ZrSiS (P4/nmm) was studied in BLYP, where its isotropic modulus of rigidity equals 71.7 GPa, its isotropic Young's modulus equals 175 GPa, its isotropic Poisson's ratio equals 0.222, its elastic stiffness coefficient c$_{11}$ equals 227 GPa, its elastic stiffness coefficient c$_{12}$ equals 53.4 GPa and its elastic stiffness coefficient c$_{13}$ equals 70.8 GPa. Within RPBE, Cr2GeC MAX phase (P63/mmc) is found to have a volume of 11.6 Å³ per atom. Within PBE+U, spinel ZnCo$_2$O$_4$ is found to have a volume of 9.7 Å³ per atom. Within vdW-DF-cx, Ti$_2$SnC MAX phase is found to have an a-axis length of 3.147 Å and a c of 13.634 Å. Experiment gives it a = 3.163, c = 13.679 Å (211 MAX phase).